First-principles data

According to HSE06 on r²SCAN geometries, an O atom (neighbours Ga at 1.79 Å (which has 3 O), In at 2.08 Å (5 O), In at 2.21 Å (6 O); 2.58 Å from the defect) at an O vacancy (charge +1; the missing O was bonded to 1 In, 1 Ga and 1 Zn; nearest metals Ga at 1.8 Å, In at 2.1 Å, Zn at 2.7 Å, Zn at 3.0 Å and Ga at 3.4 Å) in non-crystalline InGaZnO4 (remark: not checked against measurements; a learned potential made the glass; this form is never the stable one in HSE06) has a ¹⁷O a_iso of -61.0 MHz, a smallest-magnitude principal component of the oxygen-17 hyperfine interaction of -46.0 MHz, an intermediate-magnitude principal value of the ¹⁷O hyperfine tensor of -47.0 MHz and a principal value of A(¹⁷O) with the largest magnitude of -92.0 MHz.